Computed values

* Ru$_{2}$TiTa [Pmma], m/n superlattice, m = 1, n = 1: r2SCAN mean distance from Ti to its 14 nearest neighbours 2.892 Å
* Nb$_{4}$TiHf [C2/m], m/n superlattice, m = 2, n = 2: r2SCAN mean distance from Ti to its 14 nearest neighbours 3.054 Å, mean distance from Hf to its 14 nearest neighbours 3.128 Å